Calculations on an O atom (bonded to 2 In and 2 Zn; 2.75 Å from the defect) at interstitial H (charge +1; as a hydroxyl; nearest metals Zn at 2.1 Å, Zn at 2.4 Å, In at 2.6 Å, In at 2.7 Å and Zn at 2.7 Å) in a-In-Zn-O (cation ratio In:Zn = 1:3) with DFT-r2SCAN (remark: such values missed their lab check; a learned potential made the glass; includes a lasting rearrangement of the glass) yield a NQCC C_Q for ¹⁷O of 2.39 MHz and an electric field gradient asymmetry parameter of 0.41. With rev-vdW-DF2//r2SCAN+rVV10, we obtain for the etch step *Mg + *OH + HBr(g) → *Mg-Br + H2O(g) (HBr turning OH into H2O; once the site has reacted with 1 HBr) on bare (100) surface of MgO (simulation cell of 1.41 nm²) (remark: not checked against measurements; a barrierless path may exist) an E_a (from the adsorbed state) of 0.99 eV, a TS energy relative to isolated reactants of 0.35 eV, a ΔE‡_rev (adsorbed products → TS) of 0.02 eV and an overall activation energy (maximum energy rise from any state to any later state, desorption included) of 1.20 eV. Calculations on Al(CH2CHCH2)I2 adsorbed on Al/Co-terminated CoAl(110) with detailed balance with unit sticking on optB88-vdW//rev-vdW-DF2 (remark: the same calculation in rev-vdW-DF2 missed its lab check on binding energies; an adsorbate has partly split; close to its periodic image, so may depend on the cell's size; some starts fell apart, so it may be short-lived) yield a log10 of the rate constant for desorption in s⁻¹ at 200 °C of -15.1, a log10 of the rate constant for desorption in s⁻¹ at 300 °C of -9.0 and a log10 of the rate constant for desorption in s⁻¹ at 400 °C of -4.8. Calculations on the decomposition of adsorbed Ta(NH3)F2 to adsorbed Ta(NH2)F2 and adsorbed H on the nitrogen-terminated (10-11) face of ε-TaN with optB88-vdW//rev-vdW-DF2 (remark: the same calculation in rev-vdW-DF2 missed its lab check) yield an E_TS − E_IS, with the adsorbed reactant as initial state of 0.74 eV. Calculations on the (-101)-oriented twin boundary within monoclinic ZrO2 with DFT-r2SCAN (remark: not checked against measurements) yield a grain boundary formation energy of 0.672 J/m^2 and a V_exc/A of 0.06 Å. Calculations on the gas-phase dissociative electron attachment e⁻ + Ti(C5Me5)(OMe)2 → Ti(C5Me5)(OMe)⁻ + OCH3 with r2SCAN-D4//ωB97X-D3(BJ) (remark: not checked against measurements; a ground state's spin is unsure) yield a 0 K thermochemical limit for the reaction of 4.31 eV. Calculations on F_i diffusion in wurtzite BeO (path: the lowest for long-range travel within one plane, charge -1) with DFT-r2SCAN (remark: not checked against measurements) yield a migration energy of 0.53 eV. With RPBE + transition-state theory with r2SCAN vibrations, we obtain for Pt2Si (I4/mmm) (0.2 at.% excess Si) (remark: the same calculation in r2SCAN missed its lab check on diffusion in compounds; a lower path may exist) an E_a(D_f.u., ⊥ c, 300 °C) for net transport of whole formula units, non-tracer of 1.32 eV, a common logarithm of the basal-plane net-transport diffusivity (not the tracer value) of whole formula units in cm²/s at 100 °C of -21.3, a common logarithm of the basal-plane net-transport diffusivity (not the tracer value) of whole formula units in cm²/s at 300 °C of -15.1 and a common logarithm of the basal-plane net-transport diffusivity (not the tracer value) of whole formula units in cm²/s at 400 °C of -13.3. With transition-state theory on optB88-vdW//r2SCAN+rVV10, we obtain for tetrakis(tert-butoxo)hafnium adsorbed on NH2/NH-terminated amorphous Si3N4 (4.3 NH2/nm², 4.3 NH/nm²) (surface cell area 2.33 nm², p = 10 Pa) (remark: not checked against measurements; one patch of a glass that a learned potential made; the slab has a lower form) a log10 θ_eq of the intact molecule at 250 °C, neglecting reactions of -5.2. With r2SCAN+rVV10, we obtain for TiF4 adsorbed on Ru(0001) bearing a monolayer H overlayer in fcc hollows (non-dissociative adsorption, θ = 0.99 nm⁻²) a closest nonbonded contact between adsorbate Ti and surface H of 2.98 Å and a maximum adsorption-induced Ti–F bond length change of 0.004 Å. Calculations on the reaction InFI(g) + e⁻ → InI⁻(g) + F(g) with r2SCAN-D4//ωB97X-D3(BJ) (remark: not checked against measurements) yield a 0 K thermochemical limit for the reaction of 2.30 eV. With one-shot HSE06 on r2SCAN+rVV10 orbitals and geometries, we obtain for a free-standing (101) film of 8 cation layers cut from polar orthorhombic (Pca21) HfO2 (polar axis c, with 1 NH3 taken up on each face per 36 Å² cell) (remark: this method missed its lab check; it may have no barrier to the lower form; sensitive to the arrangement of H; only metastable; the k-mesh can miss a band edge) an ionisation energy I from bulk E_v at the surface with positive bound charge of 6.19 eV and an E_vac − E_VBM(bulk) at the negative polar surface of 8.44 eV. With ωB97M-V without VV10//ωB97X-D3(BJ), we obtain for gaseous ZrF4(NCMe) (name: (acetonitrile)tetrafluorozirconium) a permanent dipole moment (PDM) of 8.75 D. With optB88-vdW//r2SCAN+rVV10, we obtain for the reaction RuO4 → RuO3* + O* at a full inhibitor layer of pivalic acid (bound by tBuCOOH → C5H9O2* + ½ H2; 3.9 per nm²) on bare TiN(100) surface (A = 1.78 nm² per cell) (remark: not checked against measurements; the reference layer relaxed to a lower form) an E(adsorbed products) − E(separated reactants) of -2.85 eV. With ωB97M-V//ωB97X-D3(BJ), we obtain for cleavage of free InF2I⁺ into InF2 and I with the charge retained on the I fragment (remark: not checked against measurements) a fragmentation energy at 0 K of 2.75 eV. Calculations on IrO(acac)(ads) → IrO(ads) + acac(ads) on Ir(211) (acac: acetylacetonate) with harmonic transition-state theory on optB88-vdW//rev-vdW-DF2 (remark: the same calculation in rev-vdW-DF2 missed its lab check on barriers; the barrier may be too low, as DFT didn't follow the whole path) yield a log10 k_f(200 °C) in s⁻¹ of 7.1, a log10 k_f(300 °C) in s⁻¹ of 8.1, a log10 k_f(400 °C) in s⁻¹ of 8.7 and a log₁₀(k_−1/s⁻¹), reverse step, per site with θ = 1 for each reacting adsorbate, T = 300 °C of 2.2.